Computed values

[PBEsol] NpSi (P21/m), +1.5% biaxial strain in the (100) plane (remark: doubtful: this method may have relaxed the cell to another structure than the given one): distance from Np to its farthest first-shell neighbor = 3.058 Å